Calculated properties

crystal & space group & case & theory & remark & E_surf [J m-2] \\
\hline
(001) tetragonal ReTaC surface & P4/nmm, tetragonal & - & r2SCAN & - & 1.90 \\
(111) orthorhombic RuZrTe surface & Pnma, orthorhombic & - & r2SCAN & - & 1.11 \\
(201) monoclinic Ga₁₆Y₇Sb surface & Cm, monoclinic & - & r2SCAN & - & 1.01 \\
(11̄1) triclinic Hf₁₂O₂₃ surface & P1, triclinic & - & r2SCAN & may be polar & 1.64 \\
(112̄6) rhombohedral AlFeAc₂O₆ surface & R3̄, rhombohedral & - & r2SCAN+U & - & 1.45 \\
cubic PbTiO3 & Pm-3m & (100) surface & r2SCAN & - & 0.76 \\
(011̄5) rhombohedral Ba₄O₃ surface & R3̄m, rhombohedral & - & r2SCAN+rVV10 & - & 0.44 \\
Be2Ga2Al4O11 & C2/c & (001) surface & r2SCAN & - & 1.70 \\
(011) orthorhombic CuY₂LiSe₄ surface & Pmn2₁, orthorhombic & - & r2SCAN & - & 0.43 \\
(202̄1) trigonal Ba₂O surface & P3̄m1, trigonal & - & r2SCAN+rVV10 & - & 0.38 \\
Mn5As4 & Cmc21 & (110) surface & r2SCAN & - & 0.91 \\
Sc2GeSe & Cmcm & (010) surface & r2SCAN & - & 0.38 \\
Ag5Au2In5(SO4)12 & P-1 & (010) surface & r2SCAN & perhaps lowered by a distortion & 0.57 \\
(110) cubic ordered Zr₀.₅Ti₀.₅Zn₂ surface & F4̄3m, cubic & - & r2SCAN & - & 1.78 \\
(213̄1) trigonal Ga₉Cu₂Ir₄ surface & P31m, trigonal & - & r2SCAN & - & 1.30 \\
(331) cubic PtLi₂Sb surface & F4̄3m, cubic & - & r2SCAN+rVV10 & - & 0.92 \\